Compound, Symmetry, Functional, Mean bond length at the Al site for 2-fold coordination [Å]
InAlSTe, C2, PBE, 2.449